Compound & Space group & System & Method & Remark & Result \\
\hline
orthorhombic chromium monoboride (001) surface & - & 15.9 Å film & DFT-PBEsol & - & mean nearest-neighbour (NN) spacing 1.942 Å; extent of the slab's atomic coordinates along the surface normal 14.47 Å; shortest interatomic contact 1.740 Å \\
beta-Y2Si2O7 & C2/m & (110) surface, 10.7 Å film & DFT-PBE & - & conduction band minimum below the vacuum level 2.0 eV \\
Ta₃Nb₃C₄P₂ & R32 & - & DFT-PBE & - & average DOS within approximately ±0.4 eV of the Fermi level 0.505 states/eV per atom \\
face-centered cubic ruthenium metal (001) surface & - & 5.6 Å film & DFT (LDA) & doubtful: it includes the strain energy of another functional's geometry & surface energy 3.8 J/m² \\